Simulation summary

[r2SCAN meta-GGA] Al3MoTi2Sc2 in I-4m2: N(E) within ~0.2 eV of EF = 0.572 states/eV per atom
[DFT (PBEsol)] AgAlF6 in R-3 (remark: doubtful: a missing or small moment may come from starting with too little spin, or none): N(E) within ~0.2 eV of EF = 1.312 states/eV per atom
[LDA (VWN)] scandium disilicide (ScSi2) in Fm-3m: N(E) within ~0.2 eV of EF = 0.544 states/eV per atom, avg. Fermi velocity vF = 6.994 10⁵ m/s
[DFT (PBEsol)] NiCoFe5 in Cm, -4.5% (100) biaxial strain: N(E) within ~0.2 eV of EF = 1.041 states/eV per atom, spin polarization P close to the Fermi level = -40.41 %, maximum atom-resolved spin moment = 2.524 μ_B, E_strained − E_unstrained = 42.43 meV per atom, average in-plane stress (tensile positive) = -11.48 GPa